DFT results

Crystal & System & Method & Remark & Molecular adsorption energy, E(surface + molecule) − E(surface) − E(molecule) [eV] \\
\hline
hydroxylated rutile SnO2 (110) slab with 4.7 terminal OH/nm² and 4.7 bridging OH/nm² & MoF6 adsorbed, surface cell area 1.29 nm² & ωB97M-V//r2SCAN+rVV10 & not checked against measurements; includes a surface proton's move; sensitive to the slab's thickness & -1.29 \\